Cs₃As₄P₃ (space group R3) by r²SCAN+rVV10 -> density 3.53 g/cm³, energy above competing phases 98 meV/atom, cohesive energy 2.94 eV/atom
Zn2HfTiN4 (space group Pc) by r2SCAN -> density 7.14 g/cm³, energy above competing phases 9 meV/atom, cohesive energy 5.25 eV/atom
PtGe₂ (space group Fm3̄m) by r2SCAN -> density 10.37 g/cm³, energy above competing phases 66 meV/atom, cohesive energy 4.74 eV/atom, states at Fermi level 0.37 per eV per atom
KAgV₂Te₂O₁₂ (space group Cc) by r²SCAN+U -> density 4.62 g/cm³, energy above competing phases 24 meV/atom
Hf₂SnO₆ (space group Pbcn) by r2SCAN -> density 8.68 g/cm³, energy above competing phases 39 meV/atom, cohesive energy 6.79 eV/atom
K₂NiF₅ (space group P4/mmm) by r²SCAN+U -> density 3.00 g/cm³, energy above competing phases 1 meV/atom
Zr₃Pt₃Sb₄ (space group I4̄3d) by r2SCAN -> density 10.60 g/cm³, energy above competing phases 64 meV/atom, cohesive energy 5.34 eV/atom
La₅NdAl₆O₁₈ (space group P321) by r2SCAN -> density 6.57 g/cm³, energy above competing phases 1 meV/atom
orthorhombic perovskite CuSeO₃ by r²SCAN+U -> density 5.40 g/cm³, energy above competing phases 17 meV/atom
AuGaTe2 (space group I-42d) by r2SCAN -> density 7.20 g/cm³, energy above competing phases 29 meV/atom, cohesive energy 2.96 eV/atom
CdZn₃Sb₂Te₃ (space group P222₁) by r²SCAN+rVV10 -> density 5.55 g/cm³, energy above competing phases 52 meV/atom, cohesive energy 2.49 eV/atom
NaTaO2 (space group P63/mmc) by r2SCAN -> density 9.02 g/cm³, energy above competing phases 24 meV/atom, cohesive energy 6.11 eV/atom
Sr4In3Ga4Al3Ge13 (space group P-43n) by r2SCAN -> density 5.21 g/cm³, energy above competing phases 40 meV/atom, cohesive energy 3.52 eV/atom, states at Fermi level 0.48 per eV per atom
MgZn4S5 (space group I-4) by r²SCAN+rVV10 -> density 3.71 g/cm³, energy above competing phases 20 meV/atom, cohesive energy 3.49 eV/atom
Nb₇HTe₂ (space group Imm2) by r²SCAN+rVV10 -> density 8.09 g/cm³, energy above competing phases 39 meV/atom, cohesive energy 5.71 eV/atom, states at Fermi level 0.68 per eV per atom
In₂MoO₆ (space group Pbcn) by r2SCAN -> density 6.44 g/cm³, energy above competing phases 47 meV/atom, cohesive energy 4.96 eV/atom